Calculated properties

compound  space group  system  functional  remark  substitution energy [eV]
ScRu₂CoGa₄  R3̄m, no. 166  Fe_{Co}, site fraction 1/4  DFT-HSE06  -  1.2
MoAl₅  R3̄c, no. 167  Li_{Mo}, site fraction 1/8  r²SCAN+SOC  -  2.2
Y₄PSe₂S  P2/m, no. 10  Sb_{P}, site fraction 1/4  PET-MAD-S 1.6 (machine-learned potential)  -  1.6
Ga₄AlN₂P₃  R3m, no. 160  Si_{Ga} (site 3 of 4), site fraction 1/12  DFT-HSE06  -  0.6
MoPt₂Si₃  Pmc2₁, no. 26  vanadium dopant on a Mo site, site fraction 1/4  DFT-HSE06  -  -0.1
MgBeSn₂As₄  I4̄, no. 82  Ag_{Mg}, site fraction 1/4  DFT-r2SCAN  -  2.0
BaPdGeSi₂  I4mm, no. 107  In_{Ge}, site fraction 1/5  PET-OMat-S (machine-learned potential)  -  0.3
Cu₃AsS₄  P4̄3m, no. 215  Co_{Cu}, site fraction 1/12  DFT-r2SCAN  doubtful  -0.1